Q: What does hybrid DFT (HSE06) give for trigonal Ti9VSi6 [P312, #149]?
A: The near-Fermi-level density of states (DOS, window half-width ≈ 0.4 eV) is 0.400 states/eV per atom.

Q: What does DFT (r2SCAN) give for aluminum replacing arsenic in hexagonal Ti2CAs [P63/mmc, #194] (5.56% Al)?
A: The near-Fermi-level density of states (DOS, window half-width ≈ 0.4 eV) is 0.520 states/eV per atom.

Task: estimate the rev-vdW-DF2 result for arsenic replacing sulfur (site 2 of 2) in trigonal TaW3S2Se6 [P3m1, #156] (1 in 6).
Answer: near-Fermi-level density of states (DOS, window half-width ≈ 0.4 eV) 0.330 states/eV per atom

Q: What does DFT (r2SCAN) give for a neutral Zn vacancy in HfNbZn2 [P4/mmm] (32-atom cell)?
A: The near-Fermi-level density of states (DOS, window half-width ≈ 0.4 eV) is 0.640 states/eV per atom.

Q: What does DFT (r2SCAN) give for SrLa2Ag [P4mm]?
A: The near-Fermi-level density of states (DOS, window half-width ≈ 0.4 eV) is 1.157 states/eV per atom.

Q: What does HISS give for tetragonal Hf3Sc3Ru4Ga2 [I4/mmm, #139]?
A: The near-Fermi-level density of states (DOS, window half-width ≈ 0.4 eV) is 0.173 states/eV per atom and the mixing energy relative to Sc3Ru2Ga and Hf3Ru2Ga in the P4/mmm structure is -96.91 meV per atom.

Task: estimate the DFT-PBEsol result for aluminum replacing zinc (site 2 of 3) in monoclinic CaSc2Zn9 [C2/m, #12] (1 in 27).
Answer: near-Fermi-level density of states (DOS, window half-width ≈ 0.4 eV) 0.580 states/eV per atom

Q: What does r2SCAN+SOC give for a neutral Zn vacancy in ZrAuZn4 [P6/mmm] (36-atom cell)?
A: The near-Fermi-level density of states (DOS, window half-width ≈ 0.4 eV) is 0.385 states/eV per atom.

Task: estimate the DFT-PBEsol result for carbon replacing boron (6-fold site) in hexagonal Ta7Ru6B8 [P6/m, #175] (1 in 16).
Answer: near-Fermi-level density of states (DOS, window half-width ≈ 0.4 eV) 0.408 states/eV per atom

Q: What does DFT (r2SCAN) give for aluminum replacing germanium in trigonal Cu2GeSe3 [P31m, #157] (1 in 6)?
A: The near-Fermi-level density of states (DOS, window half-width ≈ 0.4 eV) is 0.371 states/eV per atom.

Task: estimate the DFT (r2SCAN) result for a neutral Sr vacancy in SrPdAg4 [P-6m2] (36-atom cell).
Answer: near-Fermi-level density of states (DOS, window half-width ≈ 0.4 eV) 0.266 states/eV per atom

Q: What does DFT (LDA) give for Zn4Ag3 [I4/mmm]?
A: The near-Fermi-level density of states (DOS, window half-width ≈ 0.4 eV) is 0.232 states/eV per atom.

Q: What does DFT (r2SCAN) give for a neutral Al vacancy in Mg2Pt4AlSi3 [P-4m2] (40-atom cell)?
A: The near-Fermi-level density of states (DOS, window half-width ≈ 0.4 eV) is 0.377 states/eV per atom.

Q: What does DFT (r2SCAN) give for selenium replacing phosphorus (next to 4 B) in tetragonal InB3P4 [P-4m2, #115] (6.25% Se)?
A: The near-Fermi-level density of states (DOS, window half-width ≈ 0.4 eV) is 0.139 states/eV per atom.

Q: What does r2SCAN+SOC give for the neutral tungsten self-interstitial in hexagonal ZrWN2 [P-6m2, #187] (32-atom cell)?
A: The near-Fermi-level density of states (DOS, window half-width ≈ 0.4 eV) is 0.376 states/eV per atom.

Q: What does hybrid DFT (HSE06) give for the neutral vanadium self-interstitial in orthorhombic Zr3Ti3V4Si6 [Amm2, #38] (32-atom cell)?
A: The near-Fermi-level density of states (DOS, window half-width ≈ 0.4 eV) is 0.394 states/eV per atom.